At the optB88-vdW on rev-vdW-DF2 geometries level, an ordered monolayer of the alkyne C14H26 (R-C≡CH → RCC* + ½ H2, R = dodecyl) on clean copper (100) surface (5.26 molecules/nm², 2 per cell) (remark: not checked against measurements; noisy by about 0.05 eV) shows a work function of the uncoated surface of 4.83 eV.
According to optB88-vdW on rev-vdW-DF2 geometries, an ordered monolayer of the sulfonic acid C6H6O3S (R-SO3H → RSO3* + ½ H2, R = phenyl) on clean tungsten (110) surface (3.54 molecules/nm², 1 per cell) (remark: not checked against measurements; noisy by about 0.05 eV) has a work function of the uncoated surface of 5.06 eV.
At the optB88-vdW on rev-vdW-DF2 geometries level, an ordered monolayer of the alcohol C12H26O (R-OH → RO* + ½ H2, R = dodecyl) on bare Ru(0001) (3.97 molecules per nm², 1 per cell) (remark: not checked against measurements; noisy by about 0.05 eV) shows a work function of the uncoated surface of 5.32 eV.
At the optB88-vdW on rev-vdW-DF2 geometries level, an ordered monolayer of the phosphonic acid C11H25O4P (R-PO(OH)2 → RPO3H* + ½ H2, R = 11-hydroxyundecyl) on bare Mo(110) (3.58 molecules per nm², 1 per cell) (remark: not checked against measurements; noisy by about 0.05 eV) shows a work function of the uncoated surface of 4.85 eV.